Calculated properties

Formula, Symmetry, Case, Method, Result
tetragonal cupric oxide (CuO), "P4_2/mmc, No. 131", at a temperature of 600 K, DFT (r2SCAN), lattice contribution to the thermal conductivity along a within one grain of size 100 nm 18 W/(m·K); intragrain lattice thermal conductivity along b for a grain size of 100 nm 18 W/(m·K); intragranular κ_lat along the c axis (grain size 100 nm) 11 W/(m·K)
trigonal lithium hexathiohypodiphosphate (Li4P2S6), "P-3m1, No. 164", -, DFT (r2SCAN), centre of the most intense infrared absorption band 566 cm⁻¹; intensity of the strongest infrared line 1614 km/mol; total intensity of the IR-active modes 5594 km/mol; frequency of the highest polar LO mode 609 cm⁻¹
orthorhombic strontium titanate (SrTiO3), "Imma, No. 74", electrons as charge carriers, r2SCAN+SOC, Seebeck coefficient α for a doping density of 1e+18/cm³ at 900 K -762 μV K⁻¹; Seebeck coefficient α for a doping density of 1e+19/cm³ at 900 K -563 μV K⁻¹; Seebeck coefficient α for a doping density of 1e+20/cm³ at 900 K -366 μV K⁻¹; Seebeck coefficient α for a doping density of 1e+21/cm³ at 900 K -176 μV K⁻¹
hafnium indium carbide MAX phase, -, -, PBEsol+SOC, median phonon energy weighted by contribution to the resistivity at 77 K 15 meV